Computed values

Formula & Symmetry & Case & Method & Distance from the Nb atom to its nearest neighbour, O (charge +1) [Å] & Displacement of the Nb atom from the lattice site (charge +1) [Å] \\
\hline
rutile GeO2 & P42/mnm & Nb on Ge's site & r2SCAN & 1.96 & 0.01 \\